CH₂C(C)CH* → CH₂CC* + CH* on Ru(0001)
functional: optB88-vdW//rev-vdW-DF2
remark: not checked against measurements
reaction energy (each species adsorbed separately): -0.48 eV

amorphous Ta₂O₅ surface bearing 4.7 OH groups per nm², reaction O-Hf(C5H5)(NMe2)2* + H2O → O-Hf(C5H5)(NMe2)(OH)* + HNMe2 (co-reactant's ligand exchange; following O-H* + HfCp(NMe2)3 → O-Hf(C5H5)(NMe2)2* + HNMe2; the grafted Hf is bonded to one O of the surface), in-plane supercell area 1.27 nm²
functional: HSE06-D3(BJ)//r2SCAN+rVV10
remark: not checked against measurements; one patch of a glass that a learned potential made; other bonds change too
reaction energy (from the separated reactants to the separated products): 0.17 eV
reaction energy (from the separated reactants to the adsorbed products, before desorption): -1.07 eV
desorption energy of the gaseous product: 1.24 eV

a-Al₂O₃ with an OH site density of 7.2 sites/nm², reaction O-[C4H12NSi]* + HfCl4 → O-HfCl3* + [C4H12NSi]Cl at a full inhibitor layer of bis(dimethylamino)dimethylsilane (bound by SiMe2(NMe2)2 + H* → SiC4H12N* + C2H7N; 1.8 per nm²), less one molecule per cell,, in-plane cell area 1.11 nm²
functional: rev-vdW-DF2//r2SCAN+rVV10
remark: not checked against measurements; one patch of a glass that a learned potential made; the slab has a lower form
reaction energy (from the separated reactants to the adsorbed products): -0.85 eV
reaction energy (from the separated reactants to the separated products): 0.17 eV

reaction Ni(iPr-amd)2* → Ni(CH3CH(CH3)NC(CH2)NCH(CH3)CH3)(iPr-amd)* + H* on Si-terminated NiSi2(111), iPr-amd: N,N'-diisopropylacetamidinate
functional: r2SCAN+rVV10//rev-vdW-DF2
remark: this method puts whole depositions too far uphill
reaction energy (each species adsorbed separately): -0.71 eV

hydroxylated (1̄11) surface of monoclinic HfO₂ with terminal and bridging OH coverages of 2.3 and 2.3 nm⁻², respectively, reaction SiMe3(NMe2) → SiMe3* + NMe2* (with further changes of bonds; SiMe3(NMe2) = (dimethylamino)trimethylsilane), in-plane cell area 1.31 nm²
functional: ωB97M-V//r2SCAN+rVV10
remark: not checked against measurements; other bonds change too
reaction energy (from the separated reactants to the adsorbed products): -2.66 eV

surface dissociation step AlH(CH₂CHCH₂)* + * → Al(CH₂CHCH₂)* + H* on Al/Rh-terminated RhAl(110)
functional: r2SCAN+rVV10//rev-vdW-DF2
remark: this method puts whole depositions too far uphill
reaction energy (each species adsorbed separately): -0.05 eV

elementary step NCCN* → 2CN* on the Rh(211) surface
functional: RPBE//rev-vdW-DF2
remark: not checked against measurements
reaction energy (each species adsorbed separately): -1.77 eV

a-TiO₂ with an OH site density of 4.1 sites/nm², reaction OH* + EtOH → OEt* + H2O (EtOH = ethanol), in-plane cell area 1.46 nm²
functional: r2SCAN+rVV10
remark: not checked against measurements; one patch of a glass that a learned potential made
reaction energy (from the separated reactants to the adsorbed products): -0.65 eV
reaction energy (from the separated reactants to the separated products): 0.13 eV
desorption energy of the gaseous product: 0.78 eV